Simulation summary

Sr2GeTe4 (space group P21/m, no. 11) | GGA-PBEsol | energy of formation: -0.92 eV per atom